DFT results

HISS run on (100) AuAg2Sn surface (space group I-4m2), slab thickness = 4.3 Å finished: theoretical E_g = 0.00 eV